## oxygen vacancy (V_O) in amorphous indium gallium zinc oxide with In:Ga:Zn = 2:1:1, Fermi level at the conduction band minimum, against ½O2
HSE06 (relaxed in HSE06) results
remark: a learned potential made the glass; not checked against measurements; some of its traps are shallow in r2SCAN, and may ionise in a larger cell
standard deviation of the defect formation energy across sites (q = 0): 0.40 eV

## amorphous HfO$_{2}$ with 6.7 OH/nm², reaction Hf(NMe2)4 → HfC8H24N4(H)* (in which the surface's O-H bond parts, with what it took from the surface in brackets; Hf(NMe2)4 = tetrakis(dimethylamido)hafnium), 1.19 nm² cell
r2SCAN+rVV10 results
remark: this method missed its lab check on barriers; from a constrained structure, not a true saddle; one patch of a glass that a learned potential made
transition-state energy referenced to the reactants at infinite separation: -2.45 eV